Simulation summary

Compound, Symmetry, Theory, Remark, Excess enthalpy over a mechanical mixture of R3m Mg2Zn3Se4Te and R3m Mg2Cd3Se4Te [meV per atom]
Mg4Zn3Cd3Se8Te2, Cm, HSE06, doubtful: it includes the strain energy of another functional's geometry, 1.264